Calculated properties

molybdenum disulfide, sheet, +1% biaxial strain in its plane | PBE | ionisation energy: 5.85 eV